Calculated properties

DFT (r2SCAN) predicts that YTa(PO4)2(SeO4) (Cc) has a compression modulus of 72 GPa.
DFT (r2SCAN) predicts that Cr3Al (No. 123) has a compression modulus of 119 GPa.
r2SCAN+rVV10 gives RuAuSb6 (C2/m) a shear modulus of elasticity of 40 GPa and a modulus of elasticity of 104 GPa.
r2SCAN+rVV10 gives a (041)-oriented LiZnI3 surface (No. 36) (remark: perhaps lowered by a distortion) a surface formation energy of 0.23 J/m2.
DFT (r2SCAN) gives Gd2Tl (P63/mmc) a ρ of 9.89 g/cc, an energy above the convex hull of competing phases of -16 meV atom⁻¹, a cohesive energy of 3.77 eV atom⁻¹ and an electronic DOS g(EF) of 0.80 per eV per atom.
DFT (r2SCAN) gives LiZn3Ga (No. 63) a magnetization M of 0.00 μB/atom.
r2SCAN+rVV10 predicts that a (010)-oriented SD-Li2PO2N surface has a semilocal IP of 6.49 eV and an electron affinity Eea calculated with a semilocal XC functional of -0.04 eV.
DFT (r2SCAN) predicts that Sm3Hg5In (No. 193) (remark: 4f levels left out) has a calculated VBM–CBM gap of 0.00 eV.
r2SCANh gives Ca2Pt3Si (No. 166) a ΔHf of -1.10 eV atom⁻¹.
r2SCAN+U, scaled to measurement predicts that Ca(OH)2 (No. 164) has a Mn²⁺ emission energy (r2SCAN+U) of 1.69 eV.
DFT (r2SCAN) predicts that a (10-1)-oriented β′-MoO3 surface (remark: perhaps lowered by a distortion) has a surface formation energy of 0.50 J/m2.
DD-r2SCANH with spin-orbit coupling gives CdZn2S3 (No. 36) a lowest direct band-to-band transition energy minus band gap in DD-r2SCANH of 0.00 eV.
hybrid DFT (HSE06) gives monoclinic LaTaO4 a calculated smallest valence-to-conduction band separation at the same k-point of 5.24 eV, a ρ of 7.79 g/cc and an energy above the convex hull of competing phases of -54 meV atom⁻¹.
hybrid DFT (HSE06) gives Cd4Te2SeS (No. 121) a calculated smallest valence-to-conduction band separation at the same k-point of 1.38 eV and a calculated band gap including spin-orbit coupling of 1.14 eV.
r2SCAN+rVV10 gives a (0001)-oriented YCuTe2 surface (No. 156) (remark: may be polar) a surface formation energy of 0.41 J/m2.
DD-RSH-CAM with spin-orbit coupling predicts that Sr4Hf3TiO12 (P-1) has a calculated VBM–CBM gap of 5.70 eV.
DFT (r2SCAN) predicts that La6Ir3Ga (P21/m) has a magnetization M of 0.00 μB/atom.
DFT (r2SCAN) predicts that NbOs (Pm-3m) has a ρ of 14.71 g/cc, an energy above the convex hull of competing phases of 98 meV atom⁻¹, a cohesive energy of 7.43 eV atom⁻¹ and an electronic DOS g(EF) of 1.03 per eV per atom.
DFT (r2SCAN) gives In3GaP4 (No. 215) a hydrogenic donor binding energy of 8.0 meV, a donor Bohr radius of 72.1 angstrom and an ε_static (point-charge screening) of 12.5.
DFT (r2SCAN) predicts that corundum (Al2O3) (spin-unpolarized) has a ΔHf of -3.31 eV atom⁻¹. Measurements on Al2O3 (α, R-3c) find a formation enthalpy of -1669.8 kJ/mol (298 K).
DD-RSH-CAM with spin-orbit coupling gives TlBF4 (No. 62) a calculated VBM–CBM gap of 8.67 eV.
r2SCAN+D4 predicts that Nb3WSe8 (No. 8) has a ρ of 6.85 g/cc, an energy above the convex hull of competing phases of 9 meV atom⁻¹ and an electronic DOS g(EF) of 0.19 per eV per atom.
hybrid DFT (HSE06) gives Ba2Sn3Sb6 (No. 62) a calculated smallest valence-to-conduction band separation at the same k-point of 0.35 eV.
r2SCAN+rVV10 gives HfZr3S6 (No. 12) an average volume per atom of 20.0 A^3/atom.